## LaGaAl (space group P-6m2)
r²SCAN results
ρ × λ (worst axis): 22.3 ×10⁻¹⁶ Ω m²

## BaAu3In (space group Cmcm)
r²SCAN results
wavelength of the dip in reflectivity: 670 nm
R_min at the reflectivity dip: 65 %

## Y6CSe3S2 (space group C2/m)
r²SCAN results
bare intraband plasma frequency ħω_p: 3.80 eV
lowest principal unscreened plasma frequency: 3.14 eV
lowest-energy plasmon: 2.15 eV
above-plasmon transparency window width: 0.00 eV
LSPR quality factor −ε′/ε″ (λ = 633 nm): 0.37
solar absorptance αs (opaque): 53 %

## Ba3Bi4 (space group Cmcm)
r²SCAN+rVV10 results
avg. Bader charge (Ba): 1.24 e
avg. Bader charge (Bi): -0.93 e

## nitromagnesite (Mg(NO3)2·6H2O)
r²SCAN+rVV10 shifted to the HSE06 gap results
zero-frequency electronic refractive index: 1.51
optical dielectric constant: 2.27
589 nm refractive index: 1.52
long-wavelength birefringence: 0.193
birefringence Δn at 589 nm: 0.205
Abbe no.: 51
lab value: refractive index = 1.34 (nitromagnesite, at 589 nm, least principal value)

## NbPd6Zn (space group P4/mmm)
r²SCAN results
average volume per atom: 14.9 Å³/atom

## Sc6BiAs2S3 (space group C2/m)
r²SCAN results
3d-projected electron count per Sc site in the occupied bands: 1.9
EF-referenced center of mass of the occupied Sc 3d partial DOS: -3.18 eV
6s-projected electron count per Bi site in the occupied bands: 1.6
EF-referenced center of mass of the occupied Bi 6s partial DOS: -11.50 eV
6p-projected electron count per Bi site in the occupied bands: 3.9
EF-referenced center of mass of the occupied Bi 6p partial DOS: -2.80 eV

## V6CrGe (space group Pm-3)
r²SCAN results
magnetic moment on the vanadium atom: -0.23 μ_B
magnetic moment on the chromium atom: 1.86 μ_B

## Ni2Pt3Ag (space group P-3m1)
r²SCAN results
width of the hyperbolic frequency range: 0.00 eV
average interband contribution to Im(ε) in the 800–2500 nm range: 41

## AgBi(SeO4)2 (space group I-4)
r²SCAN results
energy above the convex hull: 0.0 meV/atom
atomization energy per atom: 3.54 eV atom⁻¹
mass density: 6.50 g/cm^3
E_form (SOC): -0.746 eV atom⁻¹

## K2MgHfTe4 (space group P2/m)
r²SCAN+rVV10 results
avg. Bader charge (K): 0.78 e
avg. Bader charge (Mg): 1.64 e
avg. Bader charge (Hf): 1.92 e
avg. Bader charge (Te): -1.28 e

## Tl2CaCeSe4 (space group P2/m)
HSE06 results
theoretical energy gap: 0.83 eV

## BaMg2Au4Zn (space group R-3m)
r²SCAN results
bare intraband plasma frequency ħω_p: 4.62 eV
lowest principal unscreened plasma frequency: 2.70 eV
LSPR quality factor −ε′/ε″ (λ = 633 nm): 0.46
solar absorptance αs (opaque): 32 %
T_vis of a 10 nm film: 19 %
width of the hyperbolic frequency range: 0.00 eV

## MgPd5Si (space group P4/mmm)
r²SCAN results
density of states at the Fermi energy: 0.31 per eV per atom

## CaAlIrO6 (space group P-31c)
r²SCAN results
enthalpy of formation: -1.95 eV atom⁻¹

## magnesium dititanate (space group Cmc21)
r²SCAN results
compression modulus: 176 GPa
lab value: MgTi2O5 (karrooite (pseudobrookite type), Cmcm): bulk modulus = 158 GPa (disordered cations, K' fixed at 4, high-pressure X-ray diffraction)